Within r²SCAN, CHf$_{4}$N$_{3}$ [Pm$\bar{3}$m] is found to have a DOS within ~0.4 eV of E$_{F}$ of 0.272 states/eV per atom.